Computed values

β-Si3N4 (space group P63/m), (0001) surface plane, 5.9 Å thick
functional: PET-OMAD-S+D3(BJ) (machine-learned potential)
surface energy: 3.1 J m⁻²
expt.: Si3N4 (phase not stated): mean surface energy 1.8 J/m² (powder, clean, not oxidised)

Ru-Ni compound Ru2Ni (space group P-3m1), (11-20) surface plane, 3.9 Å thick
functional: DFT (PBEsol)
surface energy: 2.9 J m⁻²